Simulation summary

## monoclinic lanthanum tantalate (LaTaO4) (space group P2/c)
r²SCAN results
B0: 146 GPa

## Rb4Cd2PbSn (space group Amm2)
r²SCAN results
DOS effective mass md* of the conduction band: 0.64 m_0
Nc at 300 K: 1.3e+19 cm^-3
ΔE to next CB: 0.31 eV
hole effective mass mp*: 1.1 m_0
DOS effective mass m*_DOS (holes): 1.3 m_0
effective DOS Nv (T = 300 K): 3.8e+19 cm^-3

## K2NaGdF6 (space group Fm-3m)
r²SCAN shifted to the HSE06 gap results
n∞: 1.41
ε∞: 1.98
589 nm refractive index: 1.41
constringence: 99
lowest photon energy with direct absorption coefficient α_dir ≥ 1 μm⁻¹: 8.36 eV
calculated absorption onset relative to the band gap: 0.31 eV

## orthorhombic Gd3O4Cl (space group Cmcm)
r²SCAN results
largest sphere-integrated spin magnetic moment: 6.84 μB
total energy of the lowest non-AM ordering minus that of the lowest AM ordering: -2.5 meV per magnetic atom